1. GeNiO3 (0001) surface in R-3, 13.6 Å thick film: r2SCAN largest on-site spin moment 1.682 μ_B
2. AgAu3Sc2 (110) surface in P4mm, 12.4 Å thick film: r2SCAN+SOC (remark: doubtful: it includes the strain energy of another functional's geometry) surface energy σ 1.21 J/m²